First-principles data

formula & system & theory & nearest-neighbour Re–Ge distance, charge state 0 [angstrom] & off-center displacement of Re (charge state 0) [angstrom] & nearest-neighbour Re–Ge distance, charge state -1 [angstrom] & off-center displacement of Re (charge state -1) [angstrom] \\
\hline
germanium & Re substitutional (Re_Ge) & HSE06 hybrid DFT & 2.43 & 0.06 & 2.39 & 0.01 \\